Calculated properties

[r²SCAN] BaSr2Ti2O7 (space group I4/mmm), (110) surface: surface energy = 1.06 J/m²
[PBEsol] Bi2WO6 (space group Pca21): calculated least direct gap = 2.03 eV, calculated band gap with spin-orbit coupling = 2.01 eV
[r²SCAN] Rb2Mn3Te4 (space group Ibam, No. 72): density = 4.60 g/cm³, energy above competing phases = -56 meV/atom, cohesive energy = 3.19 eV/atom
[r²SCAN] Y3Zr2N4 (space group C2/m, No. 12): bulk modulus = 161 GPa
[r²SCAN+rVV10] Hg(CN)2 (103) surface (space group I-42d, No. 122): surface energy = 0.20 J/m²
[HSE06, on the structure from r²SCANh] Na2Nb4O11 (space group R-3c, No. 167): electronic permittivity in HSE06 = 5.06
[r²SCAN+rVV10] Nb2Pd3Se8 (space group Pbam): energy of formation = -0.71 eV per atom
[r²SCAN+rVV10] Al4TiO8 (space group C2/m): net moment = 0.00 μB per atom